1. MgCdO2 (space group P4/mmm, tetragonal): DFT-PBE (remark: doubtful: it includes the strain energy of another functional's geometry) mixing enthalpy with respect to Fm-3m MgO and Fm-3m CdO 133.9 meV atom⁻¹
2. Mg3CdO4 (space group Pm-3m, cubic): DFT-PBE mixing enthalpy with respect to Fm-3m MgO and Fm-3m CdO 123.1 meV atom⁻¹
3. MgCd3O4 (space group Pm-3m, cubic): revTPSS (remark: doubtful: the cell and its end members may not have kept one structure) mixing enthalpy with respect to Fm-3m MgO and Fm-3m CdO 93.48 meV atom⁻¹